Computed values

Q: What does RPBE//r2SCAN+rVV10 give for a neutral S atom on Si's site in clean Si(001)-2×1, with its top layer of As (2.36 nm² cell) (remark: r2SCAN+rVV10 missed its lab check; may include the trapping of the dopant's carrier)?
A: The E$_{seg}$(9→4), site below a dimer row, negative = favourable is 0.13 eV and the segregation energy to the 6th atomic layer from the 9th (negative = energetically favored) is 0.00 eV.